| Crystal | Space group | Theory | Energy relative to the composition-weighted average of SiS and SiSe in their C2/m forms [meV atom⁻¹] |
|---|---|---|---|
| Si4Se3S | C2 | r2SCAN+rVV10 | 0.893 |